DFT results

## Sr2CaPd2 [P4/mbm]
r2SCAN results
states at the Fermi level: 0.25 per eV per atom

## Sc2RuAu [Fm-3m]
r2SCAN results
states at the Fermi level: 0.54 per eV per atom